Simulation summary

We ran r²SCAN on YGe3 in Cmcm, No. 63 (temperature: 900, phases: crystal) and found that its V_cryst (AIMD, 900 K) is 21.55 A^3/atom.